Computed values

DFT-r2SCAN gives In$_2$Sc$_2$YN$_5$ (space group #8) (+4.5% biaxial strain in (001), no Poisson relaxation) a nearest-neighbor distance averaged over all atoms of 2.291 Å, a d$_{min}$(Sc–first shell) of 2.230 Å and a maximum distance from Sc to its first-shell neighbors of 2.471 Å.
DD-RSH-CAM predicts that SnMoO$_4$ (space group #198) (+3% isotropic strain within the (001) plane) has a calculated direct gap E$_g$,dir of 4.949 eV.
DFT-PBEsol predicts that ordered Ca$_2$Mg$_{0.5}$Zn$_{0.5}$O$_3$ (space group #12) has a bulk modulus K of 129 GPa.
DFT-HSE06 predicts that ordered Ga$_{0.5}$Al$_{0.5}$BN$_2$ (space group #6) (+3% biaxial strain in (010), no Poisson relaxation) has a calculated direct gap E$_g$,dir of 4.890 eV, an elastic strain energy of 32.39 meV atom⁻¹ and an avg. in-plane stress (+ = tension) of 20.32 GPa.
DFT-r2SCAN gives InBN2 (space group P-4m2) (-0.75% biaxial strain in the (110) plane) a lowest optical-branch frequency at the BZ center (negative for an imaginary mode) of 249.6 1/cm, an orientation-averaged phonon thermal conductivity at 300 K of 28.83 W/m-K, a 300 K lattice thermal conductivity (LTC) transverse to the c axis of 30.76 W/m-K, a κ$_{ph}$ ∥ c at 300 K of 24.99 W/m-K and an isotropic average of the lattice thermal conductivity tensor at 300 K in the absence of isotopic disorder of 29.01 W/m-K.
DFT-HSE06 gives ZnPd$_5$P (space group #123) an electronic density of states near the Fermi level (within about 0.2 eV) of 0.240 states/eV per atom.
DFT-r2SCAN gives Sr$_3$SSe$_2$ (space group #164) a conduction-band effective mass of 0.40 mₑ.
MS2 gives V$_2$Mg$_2$O$_7$ (space group #12) a calculated bandgap of 2.5 eV.